First-principles data

We ran r2SCAN + SOC on Cr3V (space group P4/mmm) and found that its magnetocrystalline anisotropy coefficient is 0.10 MJ/m³ and its magnetic anisotropy energy (MAE) is 0.0080 meV per magnetic atom.
When C2/c Bi2Se3O10(11-1) on F-43m ZnTe(110) is calculated with r2SCAN+rVV10 with HSE06 band edges (remark: this method missed its lab check), the conduction band offset of Bi2Se3O10 with respect to ZnTe is -0.35 eV.
We ran r2SCAN+rVV10 on Ba2BiMnS5 (space group Cmc21) and found that its root-mean-square displacement of Ba along one axis at 298 K is 0.106 Å, its root-mean-square displacement of Bi along one axis at 298 K is 0.110 Å, its root-mean-square displacement of Mn along one axis at 298 K is 0.109 Å and its root-mean-square displacement of S along one axis at 298 K is 0.115 Å.
When Li3PaPu2Se6 (space group C2/m) is calculated with HSE06, the theoretical Eg is 0.33 eV.
We ran r2SCAN+rVV10 on Br5Cs6 (space group C2/m) and found that its theoretical minimum vertical gap between the valence and conduction bands is 0.80 eV.
When hole-type charge carriers in Ir4Si5 (space group P2_1/m) is calculated with r2SCAN + SOC (remark: The undoped crystal's own electrons and holes change the coefficient by 10 μV/K or more up to 10²¹ per cm³ at 300 K, up to 10²¹ at 600 K and up to 10²¹ at 900 K, and the second set's often at heavier doping and lower temperature too. Those values, of which some even have their sign reversed, hang on the overlap, and on giving electrons and holes the same relaxation time. HSE06 gives these bands no gap), the Seebeck coefficient α for a doping density of 1e+18/cm³ at 600 K is -2 μV K⁻¹, the Seebeck coefficient α for a doping density of 1e+19/cm³ at 600 K is -2 μV K⁻¹ and the Seebeck coefficient α for a doping density of 1e+21/cm³ at 600 K is -4 μV K⁻¹.
We ran HSE06 with a spin-orbit shift on the PtTeSe/Bi2Te2Se vdW heterojunction and found that its theoretical band gap of Bi2Te2Se is 0.506 eV and its theoretical band gap of PtTeSe is 1.131 eV.
We ran r2SCAN with HSE06 band edges on S on F's site in BaGaF5 (space group P212121) (site 4a at 0.02 0.86 0.0) (remark: further charges may be stable) and found that its emission bandwidth at 300 K for electron capture by a center of charge 0 is 0.73 eV.
When holes in Sc2Zr8O19 (space group P-4m2) is calculated with HSE06 + SOC (remark: The holes are so heavy that they may hop rather than move in bands, which the calculation assumes), the Seebeck coefficient α for a doping density of 1e+18/cm³ at 900 K is 790 μV K⁻¹, the Seebeck coefficient α for a doping density of 1e+19/cm³ at 900 K is 592 μV K⁻¹, the Seebeck coefficient α for a doping density of 1e+20/cm³ at 900 K is 394 μV K⁻¹ and the Seebeck coefficient α for a doping density of 1e+21/cm³ at 900 K is 197 μV K⁻¹.
When In4IrPdSc2 (space group Amm2) is calculated with r²SCAN, the EFG tensor eigenvalue Vzz for Ir is 7.53 ×10²¹ V/m², the asymmetry parameter of the electric field gradient at Ir is 0.00, the size of the Ir NMR quadrupolar coupling CQ is 149 MHz and the highest nuclear quadrupole resonance frequency of iridium is 74.3 MHz.
When a gallium substitutional on germanium (Ga_Ge) in kyanite-type Al2GeO5 (space group P-1) (site 2i at 0.21 0.7 0.07, in the growth that favours it most) is calculated with r2SCAN with HSE06 band edges (remark: further charges may be stable), the formation energy (EF = Eg/2) is 0.39 eV.
When calcium on the tungsten site (Ca_W) in Ba2CaO6W (space group I4/m) (in the growth that favours it most) is calculated with r2SCAN with HSE06 band edges, the defect formation energy of the -1 charge state for EF at the valence band edge is 6.43 eV, the defect formation energy of the -2 charge state for EF at the valence band edge is 8.28 eV and the defect formation energy of the -4 charge state for EF at the valence band edge is 12.72 eV.
When AuInS2 (space group Pnma) is calculated with r2SCAN+rVV10, the EFG tensor eigenvalue Vzz for Au is -49.4 ×10²¹ V/m², the asymmetry parameter of the electric field gradient at Au is 0.14, the size of the Au NMR quadrupolar coupling CQ is 654 MHz and the highest nuclear quadrupole resonance frequency of gold is 328 MHz.
When Hf5Mn4Rh (space group P4/mmm) is calculated with r2SCAN + SOC, the magnetocrystalline anisotropy coefficient is -1.43 MJ/m³ and the magnetic anisotropy energy (MAE) is -0.74 meV per magnetic atom.
We ran r²SCAN on iridium-193 Mössbauer spectra of CuIr2Sc3 (space group P4/mmm) and found that its Ir quadrupole splitting is 0.83 mm/s, its EFG tensor eigenvalue Vzz for Ir is 5.39 ×10²¹ V/m² and its asymmetry parameter of the electric field gradient at Ir is 0.00.
When holes in LuVO4 (space group Cmcm) is calculated with HSE06 + SOC, the Seebeck coefficient α for a doping density of 1e+18/cm³ at 300 K is 676 μV K⁻¹, the Seebeck coefficient α for a doping density of 1e+19/cm³ at 300 K is 478 μV K⁻¹, the Seebeck coefficient α for a doping density of 1e+20/cm³ at 300 K is 281 μV K⁻¹ and the Seebeck coefficient α for a doping density of 1e+21/cm³ at 300 K is 101 μV K⁻¹.